First-principles data

| compound | symmetry | system | functional | remark | result |
|---|---|---|---|---|---|
| Ba2MgCu | R3m | on the lattice of Ba2MgPd | HSE | - | calculated band gap 0.00 eV |
| Ni2CuAg5 | P2/m, #10 | - | DFT-LDA | doubtful: it includes the strain energy of another functional's geometry | E_f 0.23 eV/atom |
| TaNbInC | P-3m1, #164 | - | WC | - | mean density of states in a window of roughly ±0.2 eV centred on EF 0.438 states/eV per atom |
| ScMn3Pb2 | P-3m1, #164 | - | PBEsol+SOC | not the ground state | net magnetic moment μ 1.03 μ_B/atom |
| Be3ZnSe4 | P-43m, #215 | at 2.5 GPa | vdW-DF3-opt1 | without LO-TO splitting | highest phonon wavenumber at q = 0 (without LO–TO splitting) 571 1/cm |
| ZrTa2Ga4 | I4/mmm, #139 | - | MS2 | - | E_f -0.44 eV/atom |
| SnPb4S2Te3 | Cm | - | HSE | - | calculated band gap 0.66 eV |
| BaSrLaRuO6 | R3, #146 | -1.5% uniaxial strain along [11-20] | GGA-PBEsol | not the ground state | largest on-site spin moment 1.667 μ_B; energy difference ΔE with respect to the unstrained lattice 0.431 meV atom⁻¹; σ_uniaxial (tensile > 0) 0.099 GPa |
| La4NiIn3 | Pmm2 | - | MACE-MPA-0 (machine-learned potential) | - | atomic volume 30.5 Å³/atom |
| VPd2Al | Fm-3m, #225 | on the lattice of VNi2Al | AM05 | - | net magnetic moment μ 0.00 μ_B/atom |
| Sr2PtH4 | I4/mmm, #139 | - | LDA+SOC | without LO-TO splitting | highest phonon wavenumber at q = 0 (without LO–TO splitting) 2004 1/cm |
| SrLaAuSTe2 | Cmcm, #63 | -0.8% biaxial strain in the (001) plane | GGA-PBEsol | - | atomic volume 27.6 Å³/atom |
| Ga2Y3N5 | R3m | - | HSE12+SOC | - | calculated band gap 2.41 eV |
| KLiZrF6 | P312, #149 | - | PET-MAD-S 1.6 (machine-learned potential) | without LO-TO splitting | highest phonon wavenumber at q = 0 (without LO–TO splitting) 569 1/cm |
| gallium niobate | I-4, #82 | +1% uniaxial strain along [110] | PBEsol+DMFT | - | largest local d moment surviving at long times in the paramagnet 0.061 μ_B; largest instantaneous d-shell magnetic moment 1.388 μ_B |
| FeNiF6 | R-3 | - | r²SCAN | doubtful: the run may have ended in a false, metastable or unconverged electronic or spin state | E_f -2.25 eV/atom |
| Ba9TeSe2 | C2/m, #12 | - | HSE | - | calculated band gap 0.00 eV |
| EuMnSbF | Pmmn, #59 | - | GGA-PBEsol | - | a 4.114 Å; b lattice parameter 4.154 Å; c 9.134 Å; density 7.397 g cm⁻³; average nearest-neighbor distance ⟨dNN⟩ 2.558 Å; minimum first-shell distance around F 2.479 Å |
| ordered ScCuSTe0.5Se0.5 | Cm, #8 | - | GGA-PBEsol | - | B0 64 GPa |
| Co3Ga2Ge | Cmmm, #65 | - | rev-vdW-DF2 | - | calculated band gap 0.00 eV |
| rock-salt indium phosphide | Fm-3m, #225 | -0.75% uniaxial strain along [111] | DFT-LDA | - | mean density of states in a window of roughly ±0.2 eV centred on EF 0.549 states/eV per atom; mean Fermi velocity ⟨vF⟩ 7.548 10⁵ m/s; energy difference ΔE with respect to the unstrained lattice 0.325 meV atom⁻¹; σ_uniaxial (tensile > 0) -0.730 GPa |
| AuCu4In | F-43m, #216 | - | SevenNet-0 (machine-learned potential) | without LO-TO splitting | highest phonon wavenumber at q = 0 (without LO–TO splitting) 295 1/cm |
| PtZnIn | F-43m, #216 | - | GGA-PBEsol | - | elastic constant C44 18.16 GPa; directionally averaged bare plasma frequency 7.847 eV; ρ × λ (directional average) 8.904 10⁻¹⁶ Ω m²; Poisson's ratio νH in the Hill approximation 0.430; isotropic aggregate VP 3.560 km/s; aggregate shear-wave velocity VS 1.251 km/s |
| CaHgI2 | R-3m, #166 | - | AM05 | - | one-third of the trace of the high-frequency dielectric tensor 3.727; directionally averaged long-wavelength refractive index 1.931; extraordinary minus ordinary refractive index -0.009 |